DFT results

Crystal; Functional; Interatomic distance from gallium to the hydrogen atom of the leaving ligand in the reactant [Å]; Overall Wiberg-Mayer bond order between the leaving ligand and the rest of the complex; Relaxed stretching force constant of the bond being broken [N/m]; sum of Bader atomic charges over the leaving ligand in the reactant [e]; Electronic dissociation energy to unrelaxed fragments [kJ mol⁻¹]
the gas-phase reaction GaHMe2 → GaMe2 + H; PBE0-D3(BJ); 1.565; 0.92; 216; -0.42; 340
gas-phase reaction GaHCl2 → GaCl2 + H; PBE0-D3(BJ); 1.528; 0.89; 253; -0.30; 326